DFT results

[DFT (r2SCAN)] cubic Cu (space group Fm-3m), substrate-free layer, 3.92 nm thick, parallel to the (111) plane, 19 monolayers, 300 K, transport along [10-1], projected onto atomic spheres: relative contribution of atomic layer 1 from the top to the ballistic conductance = 5.5 %, relative contribution of atomic layer 2 from the top to the ballistic conductance = 5.1 %, relative contribution of atomic layer 3 from the top to the ballistic conductance = 5.3 %, relative contribution of atomic layer 4 from the top to the ballistic conductance = 5.2 %, relative contribution of atomic layer 5 from the top to the ballistic conductance = 5.3 %, relative contribution of atomic layer 6 from the top to the ballistic conductance = 5.3 %